{"compound": "tetragonal Sc₄ZrN₄", "space_group": "No. 87", "method": "DFT (r2SCAN)", "unit-cell edge length a [angstrom]": 7.193, "lattice parameter c [angstrom]": 4.500, "density ρ [g/cm³]": 4.666, "mean distance to the closest neighbouring atom [angstrom]": 2.167, "minimum atomic pair distance r_min [angstrom]": 2.157}
{"compound": "Ta2O5", "space_group": "Cmmm", "system": "Pd substituting for Ta, 8.33% Pd", "method": "DD-r2SCANH", "remark": "doubtful", "calculated largest Eg near the Fermi energy [eV]": 1.459, "expt.": "undoped Ta2O5 (phase not stated): band gap 4.0 eV"}
{"compound": "orthorhombic Sr₂La₂O₅", "space_group": "No. 64", "system": "(001) face, d_slab = 13.6 Å", "method": "hybrid DFT (HSE06)", "mean distance to the closest neighbouring atom [angstrom]": 2.347, "z_max − z_min of the slab's atomic positions [angstrom]": 12.39, "minimum atomic pair distance r_min [angstrom]": 2.284}
{"compound": "BiF₂Cl", "system": "slab model of the (001) surface, thickness t ≈ 14 Å (ordered-cell indices), Br substitution at the outermost F sites", "method": "DFT (r2SCAN)", "calculated Eg^dir [eV]": 3.425}
{"compound": "tetragonal Cd₂SnGeAs₄", "space_group": "No. 82", "system": "(100) face, d_slab = 9.0 Å", "method": "DFT (r2SCAN)", "ionisation energy [eV]": 4.95}
{"compound": "Ti₄C₃Ge MAX phase", "method": "hybrid DFT (HSE06)", "density of states N(E) averaged over approximately EF ± 0.4 eV [states/eV per atom]": 0.228, "modulus of rigidity (Hill average) [GPa]": 162.1, "E_VRH [GPa]": 386.9, "single-crystal elastic constant C11 [GPa]": 437.6, "single-crystal elastic constant C12 [GPa]": 103.4, "single-crystal elastic constant C13 [GPa]": 105.2}
{"compound": "Co2Fe", "space_group": "I4/mcm", "system": "(101) surface, 5.1 Å film", "method": "PBEsol+DMFT", "largest persistent d-electron local moment in the paramagnet [μ_B]": 2.665, "largest equal-time local magnetic moment of any d shell [μ_B]": 2.841}
{"compound": "orthorhombic CaV₂O₅", "space_group": "No. 59", "system": "Fe(V) center, 1 in every 8 substituted", "method": "DFT (r2SCAN)", "remark": "not the ground state", "total magnetization of the cell [μ_B]": 11, "largest atomic spin magnetic moment [μ_B]": 3.736}